DFT results

a shorted capacitor of wurtzite Al0.67Sc0.33N (0001) between Pt(111) electrodes, 8 cation planes thick, ordered alloy with zigzag chains of the rarer cation, fcc Pt strained to fit the film, abrupt single-domain model, with Si in place of all the outermost cations at its top interface, polarized toward the top interface, at the interface that the polarization points away from; r2SCAN+rVV10 (remark: not checked against measurements; an electrode reconstructed); area-normalised count of contacts from film aluminum to electrode platinum 21.7 per nm²; minimum d(Al–Pt) across the interface (film Al, electrode Pt) 3.02 Å; avg. contact length, film Al to electrode Pt 3.05 Å